rev-vdW-DF2 predicts that the reaction SiHCl2* → SiHCl* + Cl* on Si-terminated C54-TiSi2(111) has a Cl-Si distance in the transition state (breaking bond) of 2.88 Å, a magnitude of the transition state's imaginary frequency (rigid slab) of 49 cm-1, a net Bader charge on the adsorbate in the transition state of -0.77 e and a zero-point correction to the forward barrier of -0.02 eV.